CsAgF₂ [P4/mmm] was studied in r²SCAN, where its compression modulus equals 24 GPa.
K₂P₃ [Fddd] was studied in a fit to the RPA's screening (on r²SCAN's bands), where its inverse screening length μ equals 1.15 Å⁻¹.
TaCoSi [Cmcm] (non-spin-polarized) was studied in r²SCAN, where its E_form equals -0.6 eV atom⁻¹.
Within r²SCAN, RbKBi2O4 [C2] is found to have an energy above the convex hull of competing phases of 6 meV/atom.